| Formula | Space group | Method | Density [g/cm^3] | ΔE vs. competing phases [meV atom⁻¹] |
|---|---|---|---|---|
| monoclinic MnFeVF6 | C2, #5 | r2SCAN+U | 4.13 | 42 |